Calculated properties

1. GaInS$_{2}$, two-dimensional (2D) nanosheet, two layers, parallel, S over Ga: r2SCAN+D3(BJ) calculated min. direct gap 1.794 eV
2. HfZr2MoC2N2 in Pm, 2 + 2 superlattice: SCAN (remark: doubtful: it includes the strain energy of another functional's geometry) formation energy -0.82 eV/atom
3. InSe, two-dimensional (2D) nanosheet, two layers, parallel, Se over a hollow: PET-OMat-S+D3(BJ) (machine-learned potential) interlayer binding energy E$_{b}$ of the two sheets 0.301 J/m^2
4. Bi$_{2}$Se$_{2}$Te, two-dimensional (2D) nanosheet, two layers, parallel, Se over Te: r2SCAN electron affinity (EA) 4.73 eV
5. NiCoFe$_{2}$B$_{4}$ in Pm, No. 6, 1 + 1 superlattice: PBE V/N 7.9 Å³/atom
6. CoO$_{2}$, two-dimensional (2D) nanosheet, two layers, parallel, O over a deeper O: LDA+U electron affinity (EA) 7.70 eV
7. Fe$_{2}$PtNi in P4/mmm, No. 123, 3 + 3 superlattice: EAM (force field) (remark: doubtful: it relaxed to a cell whose proportions differ from the given one's by over 8%) V/N 12.0 Å³/atom
8. LiRbSe in P4/nmm, No. 129: r2SCAN effective mass of electrons 0.29 m0
9. Nb$_{2}$VTaN$_{4}$ in Pmm2, No. 25, 2 + 2 superlattice: LDA D$_{calc}$ 9.894 g/cm3, mean nearest-neighbor separation 2.138 Å, lattice constant a 2.874 Å, b-axis lattice constant 5.580 Å, unit-cell parameter c 9.917 Å, average distance from Ta to its 6 nearest neighbors 2.159 Å
10. NbTaSrLi$_{2}$O$_{7}$ in P4/mmm, No. 123, 2 + 2 superlattice: revPBE effective mass of electrons 0.41 m0
11. WS$_{2}$, two-dimensional (2D) nanosheet, two layers, parallel, S over S: revPBE calculated band gap E$_{g}$ 1.69 eV
12. InAlTi$_{6}$C$_{2}$ in Pmma, No. 51, 2 + 2 superlattice: r2SCAN calculated band gap E$_{g}$ 0.00 eV
13. vacancy-ordered double perovskite Cs2SnBr6 in Fm-3m: PBEsol V/N 35.1 Å³/atom
14. InTe, two-dimensional (2D) nanosheet, two layers, turned 180°, Te over a hollow: PBEsol+D3 IP 5.03 eV
15. Pd2CoNiGe2Si2 in Pm, 2 + 2 superlattice: PBEsol D$_{calc}$ 8.019 g/cm3, mean nearest-neighbor separation 2.357 Å, lattice constant a 5.453 Å, b-axis lattice constant 3.372 Å, unit-cell parameter c 11.98 Å, ∠(a, c) of the conventional cell 90.33 deg
16. AlCdC$_{2}$Ni$_{6}$ in P4/mmm, No. 123, 1 + 1 superlattice: PBEsol V/N 10.7 Å³/atom